Compound & System & Functional & Remark & log10 of the equilibrium fractional coverage by the intact molecule at 250 °C, ignoring reactions \\
\hline
clean Mo(110) surface & Mo(CO)6 adsorbed on a full inhibitor layer of benzenethiol (bound by PhSH → C6H5* + S* + ½ H2; 2.0 per nm²), less one molecule per cell,, 1.54 nm² cell, gas at 10 Pa & transition-state theory on rev-vdW-DF2//r2SCAN+rVV10 & not checked against measurements; the adsorbed molecule has taken so much charge that it has all but reacted; with estimated vibrations & 0.0 \\
clean Ru(0001) surface & bis(ethylcyclopentadienyl)ruthenium adsorbed on a full inhibitor layer of butanoic acid (bound by nPrCOOH → C4H7O2* + ½ H2; 6.3 per nm²), less one molecule per cell,, 1.57 nm² cell, gas at 10 Pa & transition-state theory on r2SCAN+rVV10 & not checked against measurements; with estimated vibrations & -10.2 \\